Computed values

crystal & symmetry & system & theory & result \\
\hline
ordered GaP$_{0.5}$As$_{0.5}$ & - & (0001) thin film, thickness t ≈ 13 Å & r2SCAN & work function φ 4.3 eV \\
VMn2Al5 & I4/mmm & - & PBEsol+DMFT & highest long-lived on-site d-electron moment in the paramagnetic (PM) phase 2.364 μB; largest instantaneous d-shell magnetic moment 2.831 μB \\